- OC(O)CCO on Ir(100): rev-vdW-DF2 Bader charge on the adsorbate (net) -0.63 e, adsorbate-induced work function change, one adsorbate per 1.19 nm² 0.23 eV, highest unscaled harmonic adsorbate frequency ω$_{max}$ 2088 cm^-1